Calculations on a Zn atom (bonded to 4 O at 1.94 to 2.05 Å) in amorphous Ga-Zn oxide (Ga:Zn = 1:1) (defect-free, quenched sample 8) with LAK on r2SCAN geometries (remark: such values missed their lab check; a learned potential made the glass) yield a quadrupole coupling C_Q of ⁶⁷Zn of 19.3 MHz.

With r2SCAN with semicore states, we obtain for a Zn atom (bonded to 4 O at 1.89 to 2.04 Å) in amorphous In-Ga-Zn oxide (In:Ga:Zn = 2:1:3) (defect-free, quenched sample 6) (remark: such values missed their lab check; a learned potential made the glass) a quadrupole coupling C_Q of ⁶⁷Zn of -21.7 MHz.

With DFT (r2SCAN), we obtain for a Zn atom (neighbours O at 1.92, 2.00 and 2.12 Å; H at 1.63 Å; nearest metal Ga at 2.93 Å; 1.64 Å from the defect) at an O vacancy with one H 3.8 Å away (charge -1; as H on metal; the missing O was bonded to 1 In, 1 Ga and 2 Zn; the metals nearest to the vacant site are Zn at 1.6 Å, In at 1.6 Å, Zn at 2.1 Å, Zn at 2.4 Å and Ga at 2.9 Å) in amorphous indium gallium zinc oxide with an atomic ratio of In:Ga:Zn = 1:1:4 (remark: such values missed their lab check; a learned potential made the glass; it may ionize in a larger cell; metals trap two of the electrons, and in HSE06 such forms are almost never as stable as charge +1; the sign means little, as η is near 1) a quadrupole coupling C_Q of ⁶⁷Zn of 23.9 MHz and a field-gradient asymmetry η of 0.88.

Calculations on a Zn atom (bonded to 4 O; 3.94 Å from the defect) at an O vacancy holding one H (charge +1; as H on metal; the missing O was bonded to 1 Ga and 2 Zn; nearest metals Ga at 1.7 Å, Zn at 1.9 Å, Zn at 2.1 Å, Ga at 3.2 Å and Zn at 3.2 Å) in amorphous oxide of Ga and Zn in the atomic ratio 1:5 with DFT (r2SCAN) (remark: such values missed their lab check; a learned potential made the glass) yield a quadrupole coupling C_Q of ⁶⁷Zn of 26.7 MHz and a field-gradient asymmetry η of 0.65.

With HSE06 on r2SCAN geometries, we obtain for a Zn atom (bonded to 4 O; 2.94 Å from the defect) at an O vacancy with one H 2.9 Å away (charge -1; as H on metal; the missing O was bonded to 4 Zn; the metals nearest to the vacant site are Zn at 1.5 Å, Zn at 1.6 Å, Zn at 1.8 Å, Zn at 2.3 Å and Zn at 3.2 Å) in amorphous oxide of In and Zn in the atomic ratio 1:2 (remark: such values missed their lab check; a learned potential made the glass; it may ionize in a larger cell; metals trap two of the electrons, and in HSE06 such forms are almost never as stable as charge +1) a quadrupole coupling C_Q of ⁶⁷Zn of 34.7 MHz.

With DFT (r2SCAN), we obtain for a Zn atom (bonded to 3 O; 3.02 Å from the defect) at an O vacancy (charge +2; the missing O was bonded to 2 Ga and 1 Zn; nearest metals Zn at 2.6 Å, Zn at 3.0 Å, Ga at 3.1 Å, Ga at 3.2 Å and Ga at 3.6 Å) in amorphous Ga-Zn oxide (Ga:Zn = 2:1) (remark: such values missed their lab check; a learned potential made the glass) a quadrupole coupling C_Q of ⁶⁷Zn of 54.3 MHz and a field-gradient asymmetry η of 0.38.

With r2SCAN with semicore states, we obtain for a Zn atom (bonded to 4 O at 1.88 to 2.08 Å) in amorphous indium gallium zinc oxide with an atomic ratio of In:Ga:Zn = 5:1:6 (defect-free, quenched sample 5) (remark: such values missed their lab check; a learned potential made the glass) a quadrupole coupling C_Q of ⁶⁷Zn of -21.7 MHz.

Calculations on a Zn atom (bonded to 4 O and 1 H; to 4 O without the defect; 1.85 Å from the defect) at an O vacancy with one H 2.8 Å away (charge -1; as H on metal; the missing O was bonded to 3 Ga; the metals nearest to the vacant site are Ga at 1.5 Å, Ga at 1.6 Å, Ga at 2.5 Å, Zn at 3.3 Å and Zn at 3.7 Å) in amorphous oxide of Ga and Zn in the atomic ratio 1:2 with LAK on r2SCAN geometries (remark: such values missed their lab check; a learned potential made the glass; metals trap two of the electrons, and in HSE06 such forms are almost never as stable as charge +1) yield a quadrupole coupling C_Q of ⁶⁷Zn of 16.1 MHz.

Calculations on a Zn atom (bonded to 4 O; 3.36 Å from the defect) at an O vacancy holding two H (charge 0; as two H on metals; the missing O was bonded to 2 In and 2 Zn; nearest metals Zn at 1.8 Å, In at 2.2 Å, In at 2.4 Å, Zn at 2.6 Å and Ga at 3.3 Å) in amorphous indium gallium zinc oxide with an atomic ratio of In:Ga:Zn = 1:1:2 with DFT (r2SCAN) (remark: such values missed their lab check; a learned potential made the glass) yield a quadrupole coupling C_Q of ⁶⁷Zn of -11.5 MHz and a field-gradient asymmetry η of 0.78.

With DFT (r2SCAN), we obtain for a Zn atom (bonded to 4 O; 3.88 Å from the defect) at interstitial H (charge -1; as a hydroxyl; nearest metals Zn at 2.6 Å, Zn at 2.7 Å, In at 2.7 Å, Ga at 3.0 Å and Zn at 3.2 Å) in amorphous indium gallium zinc oxide with an atomic ratio of In:Ga:Zn = 2:1:2 (remark: such values missed their lab check; a learned potential made the glass; it may ionize in a larger cell; metals trap two of the electrons, and in HSE06 such forms are almost never as stable as charge +1; includes a lasting rearrangement of the glass) a quadrupole coupling C_Q of ⁶⁷Zn of 34.9 MHz and a field-gradient asymmetry η of 0.03.

Calculations on a Zn atom (bonded to 5 O; to 4 O without the defect; 2.65 Å from the defect) at an O vacancy holding two H (charge 0; as two H on metals; the missing O was bonded to 2 In, 1 Ga and 1 Zn; nearest metals Zn at 1.7 Å, Ga at 2.0 Å, In at 2.8 Å, In at 2.8 Å and In at 3.2 Å) in amorphous In-Ga-Zn oxide (In:Ga:Zn = 3:2:1) with DFT (r2SCAN) (remark: such values missed their lab check; a learned potential made the glass; includes a lasting rearrangement of the glass) yield a quadrupole coupling C_Q of ⁶⁷Zn of 36.7 MHz and a field-gradient asymmetry η of 0.47.

Calculations on a Zn atom (neighbours O at 1.93 and 1.96 Å; H at 1.62 Å; nearest metal Ga at 2.65 Å; 1.59 Å from the defect) at an O vacancy with one H 2.4 Å away (charge -1; as H on metal; the missing O was bonded to 1 Ga and 2 Zn; the metals nearest to the vacant site are Zn at 1.5 Å, Ga at 1.6 Å, Zn at 1.6 Å, Zn at 3.5 Å and Ga at 3.6 Å) in amorphous InGaZnO4 of low density (5.24 g/cm³) with LAK on r2SCAN geometries (remark: such values missed their lab check; a learned potential made the glass; metals trap two of the electrons, and in HSE06 such forms are almost never as stable as charge +1) yield a quadrupole coupling C_Q of ⁶⁷Zn of 16.9 MHz and a field-gradient asymmetry η of 0.69.

With HSE06 on r2SCAN geometries, we obtain for a Zn atom (bonded to 4 O; 2.54 Å from the defect) at an O vacancy with one H 2.0 Å away (charge -1; as H on metal; the missing O was bonded to 1 In and 3 Zn; the metals nearest to the vacant site are In at 1.6 Å, Zn at 1.9 Å, Zn at 2.1 Å, Zn at 2.6 Å and Zn at 3.3 Å) in amorphous In-Zn oxide (In:Zn = 1:1) (remark: such values missed their lab check; a learned potential made the glass; it may ionize in a larger cell; metals trap two of the electrons, and in HSE06 such forms are almost never as stable as charge +1) a quadrupole coupling C_Q of ⁶⁷Zn of 22.5 MHz.

Calculations on a Zn atom (bonded to 5 O at 1.91 to 2.36 Å) in amorphous oxide of In and Zn in the atomic ratio 2:1 (defect-free, quenched sample 8) with LAK on r2SCAN geometries (remark: such values missed their lab check; a learned potential made the glass) yield a quadrupole coupling C_Q of ⁶⁷Zn of -23.2 MHz.

Calculations on a Zn atom (bonded to 4 O; 3.78 Å from the defect) at an O vacancy (charge +2; the missing O was bonded to 4 Zn; nearest metals Zn at 1.9 Å, Zn at 1.9 Å, Zn at 2.1 Å, Zn at 2.3 Å and Zn at 3.4 Å) in amorphous In-Zn oxide (In:Zn = 1:5) with HSE06 on r2SCAN geometries (remark: such values missed their lab check; a learned potential made the glass; includes a lasting rearrangement of the glass) yield a quadrupole coupling C_Q of ⁶⁷Zn of 20.4 MHz.

With HSE06 on r2SCAN geometries, we obtain for a Zn atom (bonded to 4 O; 3.50 Å from the defect) at interstitial H (charge +1; as a hydroxyl; nearest metals Ga at 2.3 Å, Ga at 2.4 Å, Ga at 2.7 Å, Ga at 3.0 Å and Ga at 3.0 Å) in amorphous In-Ga-Zn oxide (In:Ga:Zn = 1:4:1) (remark: such values missed their lab check; a learned potential made the glass) a quadrupole coupling C_Q of ⁶⁷Zn of -21.8 MHz.

With DFT (r2SCAN), we obtain for a Zn atom (bonded to 4 O; 3.73 Å from the defect) at an O vacancy holding one H (charge -1; as H on metal; the missing O was bonded to 1 Ga and 3 Zn; nearest metals Zn at 1.5 Å, Ga at 1.7 Å, Zn at 2.0 Å, Zn at 2.3 Å and Ga at 3.4 Å) in amorphous indium gallium zinc oxide with an atomic ratio of In:Ga:Zn = 1:3:6 (remark: such values missed their lab check; a learned potential made the glass; metals trap two of the electrons, and in HSE06 such forms are almost never as stable as charge +1) a quadrupole coupling C_Q of ⁶⁷Zn of 25.7 MHz and a field-gradient asymmetry η of 0.25.

Calculations on a Zn atom (bonded to 4 O; 3.05 Å from the defect) at interstitial H (charge -1; as a hydroxyl; nearest metals Zn at 2.4 Å, Zn at 2.4 Å, Zn at 2.7 Å, Zn at 2.8 Å and Zn at 2.9 Å) in amorphous oxide of In and Zn in the atomic ratio 1:3 with LAK on r2SCAN geometries (remark: such values missed their lab check; a learned potential made the glass; it may ionize in a larger cell; metals trap two of the electrons, and in HSE06 such forms are almost never as stable as charge +1; includes a lasting rearrangement of the glass) yield a quadrupole coupling C_Q of ⁶⁷Zn of -16.1 MHz.

Calculations on a Zn atom (bonded to 4 O; to 5 O without the defect; 3.74 Å from the defect) at interstitial H (charge -1; as a hydroxyl; nearest metals In at 2.6 Å, Ga at 2.8 Å, In at 2.9 Å, Ga at 3.0 Å and In at 3.1 Å) in amorphous indium gallium zinc oxide with an atomic ratio of In:Ga:Zn = 2:3:1 with DFT (r2SCAN) (remark: such values missed their lab check; a learned potential made the glass; metals trap two of the electrons, and in HSE06 such forms are almost never as stable as charge +1; includes a lasting rearrangement of the glass) yield a quadrupole coupling C_Q of ⁶⁷Zn of 35.9 MHz and a field-gradient asymmetry η of 0.30.

With HSE06 on r2SCAN geometries, we obtain for a Zn atom (bonded to 4 O; 3.50 Å from the defect) (the lower in coupling of 2 such) at an O vacancy with one H 3.8 Å away (charge -1; as H on metal; the missing O was bonded to 3 Ga; the metals nearest to the vacant site are Ga at 1.4 Å, In at 2.1 Å, Zn at 2.4 Å, Ga at 3.3 Å and Ga at 3.4 Å) in amorphous indium gallium zinc oxide with an atomic ratio of In:Ga:Zn = 1:3:2 (remark: such values missed their lab check; a learned potential made the glass; metals trap two of the electrons, and in HSE06 such forms are almost never as stable as charge +1) a quadrupole coupling C_Q of ⁶⁷Zn of 14.7 MHz.

With HSE06 on r2SCAN geometries, we obtain for a Zn atom (bonded to 4 O; 2.53 Å from the defect) at interstitial H (charge -1; as a hydroxyl; nearest metals Zn at 2.5 Å, Zn at 2.5 Å, Ga at 2.6 Å, Ga at 2.6 Å and Ga at 2.9 Å) in amorphous In-Ga-Zn oxide (In:Ga:Zn = 1:2:1) (remark: such values missed their lab check; a learned potential made the glass; metals trap two of the electrons, and in HSE06 such forms are almost never as stable as charge +1; includes a lasting rearrangement of the glass; the sign means little, as η is near 1) a quadrupole coupling C_Q of ⁶⁷Zn of -20.3 MHz.

With LAK on r2SCAN geometries, we obtain for a Zn atom (bonded to 4 O; 3.88 Å from the defect) at an O vacancy holding one H (charge -1; as H on metal; the missing O was bonded to 1 In, 2 Ga and 1 Zn; nearest metals Ga at 1.6 Å, Ga at 1.6 Å, Zn at 2.1 Å, In at 2.1 Å and In at 3.7 Å) in amorphous In-Ga-Zn oxide (In:Ga:Zn = 2:1:1) (remark: such values missed their lab check; a learned potential made the glass; it may ionize in a larger cell; metals trap two of the electrons, and in HSE06 such forms are almost never as stable as charge +1) a quadrupole coupling C_Q of ⁶⁷Zn of -20.2 MHz.

Calculations on a Zn atom (bonded to 4 O; 2.28 Å from the defect) at interstitial H (charge -1; as a hydroxyl; nearest metals Zn at 2.3 Å, In at 2.6 Å, In at 2.6 Å, Zn at 2.9 Å and In at 3.0 Å) in amorphous indium gallium zinc oxide with an atomic ratio of In:Ga:Zn = 4:1:1 with HSE06 on r2SCAN geometries (remark: such values missed their lab check; a learned potential made the glass; it may ionize in a larger cell; metals trap two of the electrons, and in HSE06 such forms are almost never as stable as charge +1; the sign means little, as η is near 1) yield a quadrupole coupling C_Q of ⁶⁷Zn of 21.0 MHz.

Calculations on a Zn atom (bonded to 5 O at 2.01 to 2.13 Å) in amorphous oxide of Ga and Zn in the atomic ratio 5:1 (defect-free, quenched sample 4) with r2SCAN with semicore states (remark: such values missed their lab check; a learned potential made the glass; the sign means little, as η is near 1) yield a quadrupole coupling C_Q of ⁶⁷Zn of 8.9 MHz.